Simulation summary

crystal; symmetry; system; method; remark; result
gaseous In(tBu)2; -; name: bis(tert-butyl)indium; binary-encounter-Bethe (BEB) theory on G0W0 levels//ωB97X-D3(BJ); not checked against measurements; "total electron-impact ionization cross section at 50 eV 28.3 Å²; total electron-impact ionization cross section at 70 eV 29.5 Å²; total electron-impact ionization cross section at 100 eV 28.4 Å²; total electron-impact ionization cross section at 200 eV 22.4 Å²; total electron-impact ionization cross section at 500 eV 13.1 Å²; total electron-impact ionization cross section at 1000 eV 7.95 Å²"
interstitial Ir in amorphous Zn2SiO4; -; E_F at midgap; PBEsol on r2SCAN geometries; "not checked against measurements; a learned potential made the glass"; most stable charge state 1 e
4H-silicon carbide; -; C_i-Ti_Si associate, 4H polytype, charge -1, spin 1/2, on the quasi-cubic site of Si, about Cs symmetry, nucleus: Si with 4 C at 1.84 to 1.91 Å, 4.39 Å from the atom with the most spin, mean of 2 alike; HSE06; -; "net spin on the atom (in its Voronoi cell) 0.006 electrons; net s spin on the atom (in its PAW sphere) 0.002 electrons; net p spin on the atom (in its PAW sphere) 0.003 electrons; net d spin on the atom (in its PAW sphere) 0.001 electrons"
Zn4SeS3; P-43m; interstitial P, an ordered alloy; r2SCAN; this charge state isn't settled; Bader charge of the P atom (defect charge +1) 0.13 e
Si0.5Ge0.5(100)-(2×1) with one Cl per dimer atom; -; "etch step (*Si)SiCl3 + Cl(g) → *Si• + SiCl4(g) (Cl• breaking the last Si-Si back bond; once the site has reacted with 2 Cl2), initial bonded neighbors of one Si at the site: Cl 2.05 Å, Cl 2.06 Å, Cl 2.06 Å, Si 2.46 Å, 1.22 nm² slab cell"; HSE06-D3(BJ)//r2SCAN+rVV10; "not checked against measurements; includes the strain of a crowded layer; one random arrangement of the alloy"; desorption energy of the gaseous product 0.41 eV
aqueous [InBr2(H2O)4]⁺; -; octahedral, singlet; ωB97M-V/SMD//B3LYP-D4 with 12 explicit outer waters; -; total intrinsic atomic orbital charge on the outer waters 0.57 e
Ru(0001) surface with a (2×2) overlayer of O in hcp hollows at 0.25 ML coverage; -; "band of the C-C stretch of CH bonded to two C and Ru (the 3rd highest in wavenumber of 4 such; one mode per cell) at the reacting site after the step RuCp2 → Ru(C5H5)* + C5H5*, 1.0 nm² supercell"; r2SCAN+rVV10; "not checked against measurements; the product may have lower forms"; infrared intensity (per cell, field normal to the surface) 6.6 km/mol
loss of H⁺ from [Zn(C2H7O7P2)(H2O)4]⁺ to give [Zn(C2H6O7P2)(H2O)4] in water; -; ligand, in any protonation state: 1-hydroxyethane-1,1-diphosphonate; r2SCAN-D4/SMD//B3LYP-D4 with 12 explicit outer waters; "the same calculation in ωB97M-V/SMD missed its lab check; the method's mean absolute error on like measurements is 2.6 log units"; pKa at 25 °C -0.3
initially clean α-Al2O3(0001) after substitution of O by 2 Cl (2.9 nm⁻²); -; recoil ejection of Cl from the surface, T = 0 K, cell area A = 1.37 nm², outward recoil ⊥ surface, Cl bound to 2 substrate Al atoms, height −0.24 Å relative to the topmost atom; r2SCAN molecular dynamics; "not checked against measurements; the fragment may still share charge with the slab where its flight was stopped"; "threshold recoil energy 7.69 eV; ratio of the threshold recoil energy to the frozen-atom removal energy 1.35"
amorphous HfO2 on an amorphous InGaZnO4 substrate; -; "O vacancy (charge 0; 6.3 Å into the amorphous InGaZnO4 from the interface; nearest its centre are Ga at 1.5 Å, In at 1.9 Å and O at 2.6 Å) in a stack"; PBEsol on HSE06 geometries; "atoms' shifts narrowly missed their lab check; one small model of the interface; includes a wider rearrangement of the stack"; "initial-state O 1s binding-energy shift caused by the defect (one atom 3.0 Å from the defect's centre, the lower in value of 2 sorts there) -0.18 eV; initial-state O 1s binding-energy shift caused by the defect (one atom 3.0 Å from the defect's centre, the higher in value of 2 sorts there) 0.02 eV; initial-state O 1s binding-energy shift caused by the defect (one atom 3.1 Å from the defect's centre) 0.27 eV; initial-state O 1s binding-energy shift caused by the defect (one atom 3.2 Å from the defect's centre, the lower in value of 2 sorts there) -0.20 eV; initial-state O 1s binding-energy shift caused by the defect (one atom 3.2 Å from the defect's centre, the higher in value of 2 sorts there) -0.12 eV; initial-state Ga 2p binding-energy shift caused by the defect (one atom 3.3 Å from the defect's centre) 0.15 eV"
wurtzite GaN; P63mc; Ca on Ga's site, charge +1, spin 1, about Cs symmetry, nucleus: Ga with 4 N at 1.91 to 1.98 Å, 1.98 Å from the atom with the most spin, mean of 2 alike; HSE06; -; "quadrupole coupling eQVzz/h of ⁶⁹Ga 25.0 MHz; field-gradient asymmetry η 0.51; net spin on the atom (in its Voronoi cell) -0.005 electrons; net s spin on the atom (in its PAW sphere) -0.005 electrons; net p spin on the atom (in its PAW sphere) -0.011 electrons; net d spin on the atom (in its PAW sphere) 0.009 electrons"
inverse spinel zinc orthostannate; P4122; point defect Gd_Sn; HSE06; not checked against measurements; "highest stable charge 1 e; lowest stable charge -1 e"